Calculated properties

According to DFT-r2SCAN, cubic YPtPdIn (space group #216) has a DOS within ~0.2 eV of EF of 0.452 states/eV per atom and a mean Fermi speed of 7.478 10⁵ m/s.
According to DFT-PBEsol, tetragonal NbCu2 (space group #139) has a DOS within ~0.2 eV of EF of 0.710 states/eV per atom and a mean Fermi speed of 5.691 10⁵ m/s.
At the r2SCAN+rVV10 level, an Al-for-Mo substitution in 2H-molybdenum(IV) telluride (1/8 substitution) shows a unit cell dimension a of 3.585 Å, a c-axis lattice parameter of 14.11 Å, an average bond length at the dopant site (6 nearest neighbors) of 2.784 Å and a volumetric strain based on volume per atom of 1.927 %.
According to DFT-r2SCAN, the (101) tetragonal Nb4GaSb2 surface (space group #140) (11.2 Å thick layer) has an electron work function of 3.99 eV.